* ScZr5 (Cm), under 1 GPa: DFT (PBEsol) (remark: doubtful: the average over energy may be far from the value at the Fermi level itself, and can even change the other way) DOS within ~0.2 eV of E_F 0.767 states/eV per atom
* rutile-type RuO2, under biaxial strain of +1% in the (110) plane, other dimensions fixed: DFT (PBEsol) DOS within ~0.2 eV of E_F 0.602 states/eV per atom, elastic strain energy 4.553 meV atom⁻¹, mean in-plane normal stress in the tension-positive convention 7.295 GPa
* hcp Li: DFT (PBEsol) DOS within ~0.2 eV of E_F 0.491 states/eV per atom, mean Fermi velocity ⟨v_F⟩ 7.841 10⁵ m/s, structural energy difference ΔE relative to the bcc phase -0.87 meV atom⁻¹, Poisson's ratio from the Hill-averaged bulk and shear moduli 0.352, speed of sound (longitudinal, polycrystalline) 5.868 km/s, speed of sound (shear waves, polycrystal) 2.806 km/s; vs observed: Li (Im-3m): longitudinal speed of sound 6030 m/s, transverse speed of sound 2820 m/s (at 12 MHz); Li (bcc, Im-3m): Poisson's ratio 0.362 (298 K, annealed)
* NiAs-type PtSn (P63/mmc), +2.4% shear strain between [11-20] and [1-100]: DFT (r2SCAN) DOS within ~0.2 eV of E_F 0.351 states/eV per atom, mean Fermi velocity ⟨v_F⟩ 10.14 10⁵ m/s, elastic strain energy 0.812 meV atom⁻¹, shearing stress (τ) 0.576 GPa
* LaIrZn (P-62m): DFT (PBEsol) DOS within ~0.2 eV of E_F 0.475 states/eV per atom
* TiNi4In3 (I4/mmm), cell parameters taken from TiRh4In3: DFT (r2SCAN) DOS within ~0.2 eV of E_F 0.552 states/eV per atom
* CrWN2 (Pmm2), (001) plane strained biaxially by -1.6%: DFT (r2SCAN) DOS within ~0.2 eV of E_F 0.607 states/eV per atom, mean Fermi velocity ⟨v_F⟩ 3.329 10⁵ m/s, elastic strain energy 13.30 meV atom⁻¹, mean in-plane normal stress in the tension-positive convention -14.72 GPa
* Mg5Hf3 (I4/mmm): hybrid DFT (HSE06) DOS within ~0.2 eV of E_F 0.727 states/eV per atom
* Ru4Ni5 (I4/mmm): r2SCAN+rVV10 DOS within ~0.2 eV of E_F 1.433 states/eV per atom
* BaAu5Zn (I-4m2): BLYP DOS within ~0.2 eV of E_F 0.331 states/eV per atom
* Zr6RuRh (I4/mmm), under biaxial strain of -3.6% in the (001) plane, other dimensions fixed: r2SCAN+rVV10 DOS within ~0.2 eV of E_F 0.768 states/eV per atom, elastic strain energy 52.13 meV atom⁻¹, mean in-plane normal stress in the tension-positive convention -12.36 GPa
* Zr3Nb3Ir2 (Pmm2): DFT (r2SCAN) DOS within ~0.2 eV of E_F 0.816 states/eV per atom, modulus of rigidity (Hill average) 62.27 GPa, Hill Young's modulus E_H 168.0 GPa, Poisson's ratio from the Hill-averaged bulk and shear moduli 0.349, speed of sound (longitudinal, polycrystalline) 5.026 km/s, speed of sound (shear waves, polycrystal) 2.420 km/s
* La3RuSn (Fmmm): DFT (r2SCAN) DOS within ~0.2 eV of E_F 0.976 states/eV per atom
* Y2AsP (P4/mmm): MS-B86bl DOS within ~0.2 eV of E_F 0.074 states/eV per atom
* CrPTe3 (C2/m), (001) plane strained biaxially by +1%: DFT (LDA) DOS within ~0.2 eV of E_F 0.352 states/eV per atom, spin polarization P close to the Fermi level 1.07 %, largest single-site spin moment (m_max) 3.276 Bohr magnetons
* cubic BaFeO3, +2.4% [001] uniaxial strain, lateral dimensions fixed: TPSS DOS within ~0.2 eV of E_F 0.234 states/eV per atom, spin polarization P close to the Fermi level -10.65 %, largest single-site spin moment (m_max) 2.998 Bohr magnetons
* Y3ScGeBiSe2 (Pm): hybrid DFT (HSE06) DOS within ~0.2 eV of E_F 0.247 states/eV per atom
* SrPdZnAsSb (P4/nmm): hybrid DFT (HSE06) DOS within ~0.2 eV of E_F 0.430 states/eV per atom
* WGe2 (P6222): LDA+SOC DOS within ~0.2 eV of E_F 0.348 states/eV per atom
* ErAl2 (Fd-3m), (001) plane strained biaxially by +0.8%: DFT (PBEsol) (remark: doubtful) DOS within ~0.2 eV of E_F 2.449 states/eV per atom, spin polarization P close to the Fermi level -75.80 %, elastic strain energy 0.609 meV atom⁻¹
* BaNi3Si (P4/nmm): DFT (r2SCAN) DOS within ~0.2 eV of E_F 0.734 states/eV per atom, modulus of rigidity (Hill average) 33.65 GPa, Hill Young's modulus E_H 89.98 GPa, elastic stiffness constant C11 108.7 GPa, elastic stiffness constant C12 80.66 GPa, elastic stiffness constant C13 76.36 GPa
* ZrNi2Si2 (I4/mmm), +1% biaxial strain in the (100) plane: rMS-RPBEl DOS within ~0.2 eV of E_F 0.581 states/eV per atom
* BaNiPdP4 (I-4m2), -1.5% uniaxial strain along [100]: DFT (r2SCAN) DOS within ~0.2 eV of E_F 0.326 states/eV per atom, elastic strain energy -0.342 meV atom⁻¹, uniaxial normal stress (compression negative) 0.044 GPa
* Pd2NiGe4 (R-3m), cell parameters taken from Pd2NiSn4: HSEsol DOS within ~0.2 eV of E_F 0.427 states/eV per atom
* MoN (Pnma): LAK DOS within ~0.2 eV of E_F 0.349 states/eV per atom
* SrNiSe3 (P63mc): MS2 DOS within ~0.2 eV of E_F 0.602 states/eV per atom
* Au3AsO6 (Cmmm): DFT (r2SCAN) DOS within ~0.2 eV of E_F 0.453 states/eV per atom
* HfCo4Zn2Ge (P4/mmm): vdW-DF2 DOS within ~0.2 eV of E_F 0.466 states/eV per atom
* Pt2PdFe3 (P3m1): DFT (PBEsol) DOS within ~0.2 eV of E_F 0.992 states/eV per atom, spin polarization P close to the Fermi level -57.79 %, largest single-site spin moment (m_max) 2.969 Bohr magnetons
* FePd4Ni4 (I4/mmm), (110) plane strained biaxially by -3%: BEEF-vdW DOS within ~0.2 eV of E_F 1.034 states/eV per atom, spin polarization P close to the Fermi level -70.72 %, largest single-site spin moment (m_max) 3.121 Bohr magnetons
* TiGe (Cmmm): MS2 DOS within ~0.2 eV of E_F 0.473 states/eV per atom, mean Fermi velocity ⟨v_F⟩ 4.063 10⁵ m/s
* Mg2In3 (R-3m), (11-20) plane strained biaxially by -3%: DFT (PBEsol) DOS within ~0.2 eV of E_F 0.356 states/eV per atom, elastic strain energy 10.91 meV atom⁻¹, mean in-plane normal stress in the tension-positive convention -1.985 GPa